the bands' velocities (r2SCAN, with PBEsol's spin-orbit correction) run on orthorhombic WAlSi (space group Fdd2), spin-orbit: if heavy finished: r2SCAN plasma energy including any spin-orbit correction = 3.35 eV
r2SCAN meta-GGA run on rhombohedral Fe3ZnC (space group R-3m) finished: net magnetic moment μ = 0.00 μB per atom
Ziman's formula (on r2SCAN's electron-phonon coupling, with PBEsol's spin-orbit correction) run on cubic PtCu7 (space group Fm-3m) finished: relative increase in electron-phonon resistivity with temperature at room temperature in r²SCAN (spin-orbit correction included, if any) = 0.362 % per K
r2SCAN meta-GGA run on orthorhombic Ti2AlSi3(115) (space group Amm2) finished: surface energy γ = 1.79 J/m^2
r2SCAN meta-GGA run on tetragonal SrAu2Al2 (space group P4/nmm) finished: theoretical density = 8.37 g cm⁻³, energy relative to competing phases = 8 meV atom⁻¹, atomization energy per atom = 3.86 eV per atom, total DOS at the Fermi energy = 0.44 per eV per atom
r2SCAN, with independent particles run on tetragonal Sc4Ag3Zn (space group P4/mmm) finished: thin-film extinction coefficient (k) at λ = 193 nm = 2.35, 193 nm refractive index (RI) of the film = 1.89
r2SCAN meta-GGA run on tetragonal ordered Mg0.5Hg0.5Te (space group I-42d), temperature: 300 finished: largest principal value of the r2SCAN BTE lattice thermal conductivity tensor at room temperature = 0.82 W/(m K), mean κ_lat at room temperature with no phonon–isotope scattering (r2SCAN phonon BTE) = 0.81 W/(m K), relative weight of four-phonon processes in the scattering of heat-conducting phonons at room temperature (r2SCAN Boltzmann transport) = 30.7 %, thermal-conductivity-weighted median phonon mean free path at room temperature from r2SCAN BTE calculations = 49.5 nm, lattice thermal conductivity along the a axis at room temperature from the Boltzmann transport equation with r2SCAN = 0.79 W/(m K), κ_lat,b (300 K, BTE, r2SCAN) = 0.79 W/(m K)
r2SCAN meta-GGA run on monoclinic Na2MnSiO4 (space group Pc) finished: wavenumber of the lowest optical phonon at the Γ point = 94 1/cm
r2SCAN meta-GGA run on Tl6Si2O7 (space group P-3), (12-30) surface finished: surface energy γ = 0.20 J/m^2
r2SCAN+rVV10 run on monoclinic SrPdPtAs2(10-2) (space group P21/c) finished: surface energy γ = 0.90 J/m^2
HSE06 hybrid DFT run on orthorhombic PbSc2S4 (space group Pnma) finished: theoretical minimum direct energy gap = 2.59 eV, bandgap calculated with spin–orbit coupling (SOC) = 2.19 eV, theoretical density = 4.67 g cm⁻³, energy relative to competing phases = -2 meV atom⁻¹; vs observed: PbSc2S4 (orthorhombic): density = 4.711 g/cm³ (X-ray density)
r2SCAN+rVV10 run on monoclinic AgGaTeSe (space group Cc) finished: volume per atom = 27.2 Å3/atom
G₀W₀@r2SCAN run on orthorhombic NaSCN (space group Pnma) finished: G0W0 onset of fast impact ionisation for electrons = 9.05 eV, theoretical Eg (G0W0, as used in the ionization rates) = 7.09 eV, onset energy of fast impact ionization for holes (G0W0) = 14.0 eV, G0W0 electron lifetime at 15 eV above the CBM = 1.11 fs
HSE06 hybrid DFT run on rhombohedral MgZrO3 (space group R-3) finished: theoretical energy band gap = 6.23 eV
r2SCAN meta-GGA run on MgGe(BO3)2 (space group R-3) finished: bulk modulus = 168 GPa
r2SCAN meta-GGA run on LiZnPO4 (space group Pna21) finished: lattice thermal conductivity along the a axis at room temperature from the Boltzmann transport equation with r2SCAN = 6.28 W/(m K), κ_lat,b (300 K, BTE, r2SCAN) = 8.27 W/(m K), c-axis κ_lat at room temperature from first-principles Boltzmann transport (r²SCAN) = 7.55 W/(m K), thermal-conductivity-weighted median phonon mean free path at room temperature from r2SCAN BTE calculations = 82.3 nm, mean κ_lat at room temperature with no phonon–isotope scattering (r2SCAN phonon BTE) = 7.49 W/(m K), relative weight of four-phonon processes in the scattering of heat-conducting phonons at room temperature (r2SCAN Boltzmann transport) = 12.3 %